Calculated properties

When the reaction H* + H* → H2(g) (recombinative desorption) at two top atoms that face each other across a trough (Ga-H and N-H) on otherwise unpassivated GaN(10-10) surface (lateral cell area of 1.32 nm²) is calculated with transition-state theory on r2SCAN+rVV10 (remark: this method missed its lab check on barriers), the log10 of the rate constant of crossing the barrier in s⁻¹ (700 °C) is 6.3, the log10 of the rate constant of crossing the barrier in s⁻¹ (900 °C) is 7.4 and the log10 of the rate constant of crossing the barrier in s⁻¹ (1100 °C) is 8.3.
We ran r²SCAN on WC [P-6m2] (WC-type structure, in compression along [0001], other stresses relaxed) and found that its shortest W-C distance (among the unstrained crystal's neighbours, at the highest stress) is 2.13 Å and its longest W-C distance (among the unstrained crystal's neighbours, at the highest stress) is 2.13 Å.
When an N atom (in a molecule with no bond to the surface; bonded to H, N and C; accepting an H bond from O, donating an H bond to O) of intact adsorbed MeNHNH2 on hydroxylated α-cristobalite SiO₂(101) (single silanols, 4.9 OH/nm²) (surface concentration Γ = 0.61 nm⁻²) is calculated with r2SCAN ΔSCF on r2SCAN+rVV10 geometries (remark: not checked against measurements), the core-level N 1s binding-energy shift (relative to N bonded to H, N and C in gaseous MeNHNH2) is 0.58 eV, the initial-state part of the N 1s shift (relative to N bonded to H, N and C in gaseous MeNHNH2) is 1.64 eV and the final-state (screening) part of the N 1s shift (relative to N bonded to H, N and C in gaseous MeNHNH2) is -1.06 eV.
We ran r2SCAN+rVV10 on the band of the bend of SiH bonded to two C and Si (the lower in wavenumber of 2 such; one mode per cell) beside the reacting site before the step C2H2(g) → C2H2* (at the two atoms of one dimer (bare Si and bare Si)) on otherwise H-covered 3C-SiC(001)-2×1 (A_cell = 1.5 nm²) (remark: less sure, as it couples to atoms that were held) and found that its harmonic wavenumber is 651 cm-1 and its harmonic wavenumber with D in place of H is 486 cm-1.
When an In atom (bonded to 6 O at 2.04 to 2.47 Å) in a-InZnO (In:Zn = 5:1) (quenched structure 6, no defects) is calculated with r²SCAN (remark: such values missed their lab check, which had only other elements; a learned potential made the glass), the quadrupole coupling C_Q of ¹¹⁵In is -222 MHz and the field-gradient asymmetry η is 0.41.
When the gas-phase protolysis PtF6 + HI → PtF5I + HF is calculated with ωB97M-V//ωB97X-D3(BJ), the Eckart tunneling factor at the highest transition state (100 °C) is 1, the Eckart tunneling factor at the highest transition state (200 °C) is 1, the Eckart tunneling factor at the highest transition state (300 °C) is 1 and the Eckart tunneling factor at the highest transition state (400 °C) is 1.
We ran collision-limit rate theory on PBE0-D3(BJ)//ωB97X-D3(BJ) on TaH₃Br₂ + H₂ → TaH₄Br + HBr (gas-phase protonolysis) (remark: the same calculation in ωB97M-V missed its lab check on rates; no saddle was found, and the real rate may be far lower) and found that its log10 of an upper bound on the rate constant in cm³ molecule⁻¹ s⁻¹ (100 °C, high-pressure limit) is -35.3, its log10 of an upper bound on the rate constant in cm³ molecule⁻¹ s⁻¹ (200 °C, high-pressure limit) is -29.5, its log10 of an upper bound on the rate constant in cm³ molecule⁻¹ s⁻¹ (300 °C, high-pressure limit) is -25.7 and its log10 of an upper bound on the rate constant in cm³ molecule⁻¹ s⁻¹ (400 °C, high-pressure limit) is -23.0.
We ran RPBE on r2SCAN geometries on a Rh-on-Ti substitution (Rh_Ti) in hexagonal Ti₃SiC₂ [P6₃/mmc, no. 194] (most stable of the symmetry-inequivalent sites) (remark: not checked against measurements) and found that its solution energy (against bulk Rh and bulk Ti) is 2.01 eV.
When polar orthorhombic (Pca21) Hf0.5Zr0.5O2 with Al on 3.12% of the cation sites, Sc on 3.12% of the cation sites and compensating vacancies on 1.56% of the O sites (stress-free, one quasi-random Hf15Zr15AlScO63 cell, uniform polarization reversal with oxygen crossing the cation planes, through Pbcm) is calculated with LDA (remark: the same calculation in r2SCAN+rVV10 missed its lab check; real films switch at far lower fields), the intrinsic coercive field from the path's steepest slope (forward) is 14.6 MV/cm and the intrinsic coercive field from the path's steepest slope (backward) is 14.6 MV/cm.
When a C atom (bonded to H, 2 C and Hf) of intact adsorbed HfCp(NMe2)3 on bare β-Si3N4(0001) (coverage 0.67 per nm²) is calculated with PBEsol ΔSCF on r2SCAN+rVV10 geometries (remark: its lab check passed, but had no case like this; the surface is metastable, as it has a lower form; partly dissociated, with a bond stretched by over 18%; at best metastable, as a reacted form is lower; less sure, as electrons probably drifted into a level that the hole pulls down), the core-level C 1s binding energy (from the vacuum level of the adsorbate-free surface, calibrated to one measured line) is 289.89 eV.
When a parallel MoSi₂N₄ bilayer with the top layer sliding from AbBcBbA BcCaCcB to AbBcBbA CaAbAaC stacking (P⊥ = 1 GPa, sites bottom → top, anions uppercase) is calculated with LDA (remark: not checked against measurements), the 2D elastic constant C11 of one layer is 560.1 N/m and the 2D elastic constant C12 of one layer is 168.8 N/m.
When gaseous Fe(dmbd) (name: (2,3-dimethylbutadiene)iron) is calculated with binary-encounter-Bethe (BEB) theory on G0W0 levels//ωB97X-D3(BJ) (remark: not checked against measurements), the total electron-impact ionization cross section at 50 eV is 19.9 Å², the total electron-impact ionization cross section at 70 eV is 21.0 Å², the total electron-impact ionization cross section at 100 eV is 20.6 Å², the total electron-impact ionization cross section at 200 eV is 16.7 Å², the total electron-impact ionization cross section at 500 eV is 10.1 Å² and the total electron-impact ionization cross section at 1000 eV is 6.20 Å².
When the Si-vacancy pair (Si_Hf–V_O) in m-HfO₂ (on O bonded to 3 Hf at 2.08 Å on average, magnetization 0 μB per cell at charge -2 and 1 μB per cell at charge -3, not the lowest-energy form at charge -3) is calculated with DD-r2SCAN + one-dimensional multiphonon theory with HSE06 coupling (remark: a lower electronic state was found; it has rearranged away from the named sites; one charge is never the lowest (negative U); such values missed their lab check badly, and real capture can be far faster), the direct multiphonon capture cross-section at 300 K (electron capture at charge -2) is 2.4e-18 cm².
When tetragonal SnO₂ [P4₂/mnm, no. 136] (rutile structure, shear on the (110) plane in the [001] direction, remaining stresses relaxed to zero) is calculated with RPBE, the true shear stress (at 21% shear strain) is 14.5 GPa, the true shear stress (at 24.5% shear strain) is 15.6 GPa, the true shear stress (at 28% shear strain) is 16.0 GPa, the true shear stress (at 29.8% shear strain) is 15.8 GPa and the true shear stress (at 31.5% shear strain) is 15.1 GPa.
We ran r²SCAN on an O atom (bonded to 3 In and 1 Zn; to 2 In and 1 Zn without the defect; 2.41 Å from the defect) at an O vacancy holding two H (charge +2; as one H on metal and a hydroxyl; the missing O was bonded to 2 In and 1 Zn; nearest metals Zn at 1.9 Å, In at 2.0 Å, In at 2.0 Å, In at 3.2 Å and Zn at 3.9 Å) in amorphous In-Zn oxide (In:Zn = 1:2) (remark: such values missed their lab check; a learned potential made the glass) and found that its quadrupole coupling C_Q of ¹⁷O is -4.13 MHz and its field-gradient asymmetry η is 0.55.
We ran rev-vdW-DF2 on the band of the Al-O stretch of OH bonded to Al and In (2 modes per cell) at the reacting site before the step O-H* + O-AlMe2* → (O)2AlMe* + CH4 (earlier: AlMe3 monomer binds at O-H and loses Me as CH4) on amorphous InGaZnO4 with 6.9 OH per nm² (1.2 nm² cell) (remark: not checked against measurements; one small patch, and a learned potential made the glass) and found that its infrared intensity (per cell, field normal to the surface) is 12 km/mol.
When the reaction CH3CH2OH* → CH3CH2O* + H* on Mo(110) precovered with 2.3 (Cp) per nm² (1.75 nm² cell) is calculated with harmonic transition-state theory on rev-vdW-DF2 (remark: this method missed its lab check on clean surfaces' barriers), the log10 of the forward rate constant in s⁻¹ (200 °C) is 11.3, the log10 of the forward rate constant in s⁻¹ (300 °C) is 11.7, the log10 of the forward rate constant in s⁻¹ (400 °C) is 11.9 and the log10 of the backward rate constant in s⁻¹ (300 °C, per site at unit coverages) is -2.8.
We ran r²SCAN on a Zn atom (bonded to 4 O and 1 H; to 4 O without the defect; 2.20 Å from the defect) at interstitial H (charge -1; as H on metal; nearest metals Zn at 1.6 Å, Zn at 2.2 Å, Zn at 2.4 Å, Zn at 2.8 Å and Ga at 2.8 Å) in a-GaZnO (Ga:Zn = 1:1) (remark: not checked against measurements; a learned potential made the glass; usually not the lowest form at this charge; includes a lasting rearrangement of the glass; without the cell's charged background, about 0.2 eV higher per unit of positive charge; with the core hole its sign may differ) and found that its initial-state Zn 1s binding-energy shift (relative to its element's mean in the defect-free film) is 0.25 eV and its initial-state Zn 1s binding-energy shift (relative to the same atom without the defect) is 0.00 eV.
When the product complex of the gas-phase protolysis Sc(acac)3 + HI → Sc(acac)2I + Hacac (singlet; Hacac: acetylacetone (enol), acac: acetylacetonate) is calculated with ωB97M-V//ωB97X-D3(BJ) (remark: not checked against measurements), the enthalpy at 298 K relative to the separated reactants is -39.1 kJ/mol.
When Hf on Zr's site next to N on O's site in monoclinic ZrO2 [P21/c] (charge 0, spin 1/2, on the O site with 3 Zr at a mean 2.09 Å, about C1 symmetry, nucleus: O with 1 Hf at 2.04 Å and 2 Zr at 2.08 to 2.16 Å, 2.82 Å from the atom with the most spin) is calculated with r2SCAN on HSE06 geometries (remark: this charge is never the stable one), the quadrupole coupling eQVzz/h of ¹⁷O is -0.73 MHz and the net spin on the atom (in its Voronoi cell) is 0.034 electrons.
We ran r2SCAN+rVV10 on a single Hf adatom at a close-packed step of Nb(110) (remark: the slab's magnetism may be an artefact) and found that its energy at the step's foot relative to the terrace is -1.279 eV.
We ran harmonic transition-state theory on rev-vdW-DF2 on Al(CH₃)₃* dissociation to Al(CH₃)₂* and CH₃* on the Al-terminated Al₃Ti(110) surface at a precoverage of 17.9 Ti nm⁻² (lateral cell area: 1.4 nm²) (remark: this method missed its lab check on clean surfaces' barriers; the surface itself rearranges; the program warned about an electronic state; no saddle was found on the path) and found that its log10 of the reaction probability per collision from the gas (300 °C) is 0.0.
We ran HISS on Hf on In's site next to a vacancy of O in bixbyite In2O3 [Ia-3] (on the In site with 6 O neighbours at a mean 2.19 Å, net spin 0 μB at charge +3 and 1 μB at charge +2) (remark: the pair isn't bound at some charges; such values missed their lab check) and found that its relaxation energy (charge +3, from the geometry of charge +2) is 0.97 eV, its Huang Rhys factor (charge +3, from the geometry of charge +2) is 35, its effective phonon energy (charge +3, along the +3/+2 configuration coordinate) is 23 meV and its effective phonon energy (charge +2, along the +3/+2 configuration coordinate) is 21 meV.
We ran PBE0-D3(BJ)/SMD//B3LYP-D4 on the NH₃-assisted oxidation by H₂O₂ in water of the Si-Ge bond in a SiH₂(OH)-GeH₃ cluster representing SiGe (extra explicit H2O: 3, etchant: 1 M and preassociated, oxidation: multistep) (remark: this method missed its lab check; the change with temperature is unreliable; ωB97M-V's barriers for Ge and SiGe are far above those from measured etch rates) and found that its log10 of the Eyring rate per bond in s⁻¹ (80 °C, 1 mol/L of preassociated etchant) is 6.0.